Simulation summary

crystal & system & method & remark & log10 of the rate constant of crossing the barrier in s⁻¹ (from the adsorbed state, 400 °C) \\
\hline
α-cristobalite SiO2(101) with 4.9 single silanols per nm² & reaction Mg-O-H* + GaMe3 → Mg-O-GaMe2* + CH4 (next cycle's ligand exchange; following O-H* + MgCp2 → O-Mg(C5H5)* + CpH and then O-Mg(C5H5)* + H2O → O-Mg(OH)* + CpH; the grafted Mg is bonded to two O and one OH of the surface), 1.63 nm² cell & transition-state theory on rev-vdW-DF2//r²SCAN+rVV10 & r2SCAN+rVV10 missed its lab check on barriers; a higher saddle may lie on the way; the starting surface has a lower form & 4.6 \\